Simulation summary

When the (1 0 0) face of tetragonal LaNiGe (lanthanum nickel germanide) (P4/nmm, No. 129) (10.5 Å thin film) is calculated with r2SCAN meta-GGA, the electronic density of states near the Fermi level (within about 0.2 eV) is 0.839 states/eV per atom.
We ran vdW-DF-cx on a (110)-oriented slab of W-Rh compound WRh8 (~11 Å thick ({100} of the parent cubic lattice), outermost Rh replaced by Pt) and found that its electronic density of states near the Fermi level (within about 0.2 eV) is 0.936 states/eV per atom.
We ran DFT (PBEsol) on a (11-20)-oriented slab of Sr-Au-Ga-Sn compound SrAu2Ga2Sn (thickness ~9 Å, Cu replacing the outermost Au atoms) (remark: doubtful) and found that its electronic density of states near the Fermi level (within about 0.2 eV) is 0.408 states/eV per atom.
When tetragonal Pd-Zn-Al compound Pd5Zn2Al (I4/mmm, No. 139) is calculated with DFT (PBEsol), the electronic density of states near the Fermi level (within about 0.2 eV) is 0.301 states/eV per atom, the shear modulus (VRH average) is 60.72 GPa, the E_VRH is 163.7 GPa, the elastic constant C11 is 245.3 GPa, the elastic constant C12 is 133.1 GPa and the elastic constant C13 is 161.2 GPa.
We ran HSE06 hybrid DFT on the (010) surface of Sc2Ni2Si (C2/c) (5.0 Å film) and found that its electronic density of states near the Fermi level (within about 0.2 eV) is 0.502 states/eV per atom.
We ran DFT (PBEsol) on a (11-20)-oriented slab of Ni-Ag-In compound Ni2AgIn2 (thickness t ≈ 9 Å) and found that its electronic density of states near the Fermi level (within about 0.2 eV) is 0.631 states/eV per atom.
When a (11-20)-oriented rhombohedral Ag-Cu compound Ag6Cu surface (R-3m, No. 166) (7.1 Å thin film) is calculated with WC, the electronic density of states near the Fermi level (within about 0.2 eV) is 0.284 states/eV per atom.
When the (10-10) face of hexagonal V2WB6 (vanadium tungsten boride) (P6/mmm, No. 191) (18.1 Å thin film) is calculated with DFT-LDA, the electronic density of states near the Fermi level (within about 0.2 eV) is 0.459 states/eV per atom.
We ran r2SCAN meta-GGA on the (110) surface of HfTi4C5 (I4/mmm) (8.7 Å film) and found that its electronic density of states near the Fermi level (within about 0.2 eV) is 0.150 states/eV per atom.
When a (1 1 0)-oriented orthorhombic Mn-Co-Ga compound MnCo2Ga8 surface (Cmmm, No. 65) (6.4 Å thin film) is calculated with DFT (PBEsol), the electronic density of states near the Fermi level (within about 0.2 eV) is 0.564 states/eV per atom, the spin polarisation near the Fermi level is -20.11 % and the max. atomic spin moment ms is 2.071 μ_B.
We ran HSE06 hybrid DFT on the (0 0 1) face of tetragonal ScNbGe (scandium niobium germanide) (I4/mmm, No. 139) (7.4 Å thin film) and found that its electronic density of states near the Fermi level (within about 0.2 eV) is 0.329 states/eV per atom.
We ran WC on a (0 1 0)-oriented orthorhombic Mg-Au-Cu compound Mg2Au3Cu surface (Cmmm, No. 65) (20.2 Å thin film) and found that its electronic density of states near the Fermi level (within about 0.2 eV) is 0.265 states/eV per atom.
When the (0 0 1) face of orthorhombic LaAlGe2 (lanthanum aluminum germanide) (Cmcm, No. 63) (11.8 Å thin film) is calculated with r²SCAN+SOC, the electronic density of states near the Fermi level (within about 0.2 eV) is 0.400 states/eV per atom.
When the (110) surface of C49 TiSi2 (Cmcm) (17.0 Å film) is calculated with HSE12s, the electronic density of states near the Fermi level (within about 0.2 eV) is 0.227 states/eV per atom.
When tetragonal Ir-Cu-Al compound Ir4CuAl5 (P4/mmm, No. 123) is calculated with HSE06 hybrid DFT, the electronic density of states near the Fermi level (within about 0.2 eV) is 0.171 states/eV per atom.
When a (1 1 0)-oriented tetragonal Ta-Nb-W compound TaNbW2 surface (P4/mmm, No. 123) (6.8 Å thin film) is calculated with r²SCAN+SOC, the electronic density of states near the Fermi level (within about 0.2 eV) is 0.910 states/eV per atom.
We ran r2SCAN meta-GGA on a (11-20)-oriented rhombohedral Ca-Ag-In-Ga compound Ca4Ag2InGa surface (R-3m, No. 166) (10.4 Å thin film) and found that its electronic density of states near the Fermi level (within about 0.2 eV) is 0.679 states/eV per atom.
When a (1 0 0)-oriented monoclinic Ta-Mo compound Ta2Mo surface (C2/m, No. 12) (12.0 Å thin film) is calculated with r²SCAN+SOC (remark: doubtful), the electronic density of states near the Fermi level (within about 0.2 eV) is 1.097 states/eV per atom.
We ran HSEsol on the (100) surface of LaSnO (P4/nmm) (6.1 Å film) and found that its electronic density of states near the Fermi level (within about 0.2 eV) is 0.130 states/eV per atom.
We ran HSE06 hybrid DFT on a (1 1 0)-oriented tetragonal Sc-Pd-Ni compound Sc5PdNi4 surface (P4/mmm, No. 123) (4.5 Å thin film) and found that its electronic density of states near the Fermi level (within about 0.2 eV) is 0.514 states/eV per atom.
We ran HSE06 hybrid DFT on a (100)-oriented slab of Y-Zn-Sn compound YZnSn2 (thickness ~9 Å, Ge replacing the outermost Sn atoms) and found that its electronic density of states near the Fermi level (within about 0.2 eV) is 0.342 states/eV per atom.
We ran r2SCAN meta-GGA on a (0001)-oriented hexagonal Mn-Co compound Mn3Co surface (P6_3/mmc, No. 194) (3.9 Å thin film) and found that its electronic density of states near the Fermi level (within about 0.2 eV) is 1.325 states/eV per atom.
When Fe4Co3 (R-3m) is calculated with DFT (PBEsol), the electronic density of states near the Fermi level (within about 0.2 eV) is 0.645 states/eV per atom, the spin polarisation near the Fermi level is -51.89 % and the max. atomic spin moment ms is 2.719 μ_B.
When NdTe3 (Cmcm) is calculated with HLE17, the electronic density of states near the Fermi level (within about 0.2 eV) is 0.999 states/eV per atom, the spin polarisation near the Fermi level is 42.27 % and the max. atomic spin moment ms is 3.293 μ_B.